DFT results

With DFT-r2SCAN, we obtain for trigonal Al$_8$La$_3$Y (space group P3m1) an optical dielectric constant (real part, 633 nm) of -2.3 and an imaginary dielectric function ε$_2$(633 nm) of 31.

With DFT-r2SCAN, we obtain for CsCl-type HfPd an atomic volume of 18.1 Å3/atom.

With r2SCAN+U shifted to the HSE06 gap, we obtain for orthorhombic Ba$_4$FeO$_8$Ru (space group Cmmm) a calculated absorption onset relative to the band gap of 0.04 eV, a threshold energy for direct absorption of 10 per micrometer of 2.66 eV, an α$_{direct}$ at λ = 589 nm of 0.00 per μm and a maximum theoretical PV efficiency for a 0.5-micrometer-thick absorber (direct absorption only) of 15.8 %.

Calculations on orthorhombic Cu$_2$F$_9$K$_3$Mg (space group Pmmm) with r2SCAN+U yield a total magnetic moment per atom of 0.00 μ_B/atom.

With DFT-r2SCAN, we obtain for orthorhombic Ga$_3$MgSr$_2$ (space group Fmmm) a hyperbolic bandwidth of 0.00 eV and an average interband ε₂ between 800 and 2500 nm of 33.

Calculations on trigonal AgNbS$_4$Ta (space group P3m1) with r2SCAN+rVV10 yield a V$_{zz}$(Ag) of -11.0 ×10²¹ V/m², an EFG asymmetry parameter η at the Ag site of 0.00, a V$_{zz}$(Ta) of -9.93 ×10²¹ V/m², an EFG asymmetry parameter η at the Ta site of 0.00, a Ta quadrupolar coupling magnitude of 761 MHz and a highest-frequency Ta NQR line of 163 MHz.

With DFT-r2SCAN, we obtain for LiPO2F2 (space group C2/c) a DOS effective mass m$_d$* of the conduction band of 0.66 m_0, an electron effective density of states (Nc) at 300 K of 1.4e+19 per cm³, an energy separation to the next conduction band of 1.26 eV, an effective mass of a hole (m*$_h$) of 29 m_0, a DOS effective mass m*$_{DOS}$ (holes) of 17 m_0 and a N$_V$ (300 K) of 1.7e+21 per cm³.

With r2SCAN+rVV10, we obtain for monoclinic LaLiPbSe$_3$ (space group P2$_1$/m) a mean Bader charge on lithium atoms of 0.87 e, a mean Bader charge on lead atoms of 0.97 e, a mean Bader charge on lanthanum atoms of 1.84 e and a mean Bader charge on selenium atoms of -1.23 e.

Calculations on orthorhombic Co$_2$CuPd$_6$ (space group Fmmm) with DFT-r2SCAN yield a local magnetic moment on Co of 2.27 μ_B and a local magnetic moment on Cu of 0.08 μ_B.

With DFT-r2SCAN, we obtain for cubic Ca$_4$Rh$_7$Sn$_6$ (space group Im$\bar{3}$m) a number of 4d electrons per rhodium atom in filled states of 8.6, a centre of gravity of the occupied Rh 4d states with respect to the Fermi energy of -1.98 eV, a number of 5s electrons per tin atom in filled states of 1.5, a centre of gravity of the occupied Sn 5s states with respect to the Fermi energy of -7.52 eV, a number of 5p electrons per tin atom in filled states of 2.9 and a centre of gravity of the occupied Sn 5p states with respect to the Fermi energy of -2.67 eV.

With DFT-r2SCAN, we obtain for beta-AlGaO$_3$ an elastic constant C$_{44}$ of 69.4 GPa, an elastic constant C$_{55}$ of 94.8 GPa, an elastic constant C$_{66}$ of 117 GPa, an elastic constant C$_{15}$ of -20.3 GPa, an elastic constant C$_{25}$ of 16.5 GPa and an elastic constant C$_{35}$ of 13.9 GPa.

Calculations on orthorhombic PPrS (space group Pnma) with DFT-r2SCAN yield a mean Pr Bader volume of 19.1 Å^3, a mean P Bader volume of 22.7 Å^3 and a mean S Bader volume of 26.2 Å^3.

Calculations on triclinic C$_9$H$_{14}$Br$_4$ (space group P$\bar{1}$) with r2SCAN+rVV10 shifted to the HSE06 gap yield a threshold energy for direct absorption of 1 per micrometer of 4.92 eV, a calculated absorption onset relative to the band gap of 0.12 eV, a threshold energy for direct absorption of 10 per micrometer of 6.16 eV, an α$_{direct}$ at λ = 589 nm of 0.00 per μm and a maximum theoretical PV efficiency for a 0.5-micrometer-thick absorber (direct absorption only) of 0.0 %.

Calculations on cubic As$_3$BiGa$_4$ (space group P$\bar{4}$3m) with r2SCAN+rVV10 yield a V$_{zz}$(Ga) of -0.38 ×10²¹ V/m², an EFG asymmetry parameter η at the Ga site of 0.00, a Ga quadrupolar coupling magnitude of 1.57 MHz, a highest-frequency Ga NQR line of 0.787 MHz, a V$_{zz}$(Bi) of 0.00 ×10²¹ V/m² and a V$_{zz}$(As) of 3.30 ×10²¹ V/m².

Calculations on orthorhombic Al$_6$Co$_5$Mn (space group Cmmm) with DFT-r2SCAN (remark: metallic, and in good metals electrons carry most of the heat) yield a Pugh's ductility index (B/G) of 1.63, a longitudinal sound velocity v$_L$ of 7.01 km s⁻¹, a transverse sound velocity of 4.07 km s⁻¹, a mean sound velocity v$_m$ of 4.52 km s⁻¹, a Debye temperature (Θ$_D$) of 591 K and a minimum phonon thermal conductivity of 1.6 W/m·K.

Calculations on CoCu (space group R-3m) with DFT-r2SCAN yield a hyperbolic bandwidth of 0.00 eV and an average interband ε₂ between 800 and 2500 nm of 56.

Calculations on orthorhombic Cr$_3$Mo$_2$W (space group Cmmm) with DFT-r2SCAN yield a mean W Bader volume of 17.1 Å^3, a mean Mo Bader volume of 15.7 Å^3 and a mean Cr Bader volume of 11.1 Å^3.

Calculations on tetragonal GeNi$_4$Sb$_3$Sr$_2$ (space group P$\bar{4}$m2) with DFT-r2SCAN yield a reflectance at 450 nm of 30 %, a reflectance at 550 nm of 42 %, a reflectance at 633 nm of 51 % and a reflectance at 650 nm of 52 %.

Calculations on monoclinic AgBeF$_5$K (space group C2/c) with DFT-r2SCAN yield a total magnetic moment per atom of 0.00 μ_B/atom.

Calculations on orthorhombic Ho$_5$PdSb$_2$ (space group Pnma) with r2SCAN+rVV10 (remark: 4f levels left out) yield a calculated bandgap energy of 0.00 eV.

With DFT-r2SCAN, we obtain for monoclinic C$_3$Co$_3$Ti$_4$Zr$_2$ (space group C2/c) a closest Ti–C contact distance of 2.10 Å, a closest Zr–C contact distance of 2.30 Å and a closest Ti–Co contact distance of 2.54 Å.

Calculations on C8H11NO3S2 (space group P-1) with DFT-r2SCAN yield a r²SCAN bandgap excluding SOC of 2.92 eV.

With DFT-r2SCAN, we obtain for cubic O$_7$Pt$_2$Zn$_2$ (space group Fd$\bar{3}$m) a mean Zn Bader volume of 9.6 Å^3, a mean Pt Bader volume of 11.8 Å^3 and a mean O Bader volume of 10.8 Å^3.

Calculations on orthorhombic CuLa$_2$Si (space group Amm2) with DFT-r2SCAN yield an ω$_p$ of 2.28 eV, a Fermi velocity v$_F$ (rms) of 2.80 ×10⁵ m/s, a product of electrical resistivity ρ and carrier mean free path λ of 29.5 ×10⁻¹⁶ Ω m², a plasma frequency along the direction where it is lowest of 2.13 eV, a Drude plasma energy (maximum over directions) of 2.46 eV and a resistivity × MFP along the best axis of 25.0 ×10⁻¹⁶ Ω m².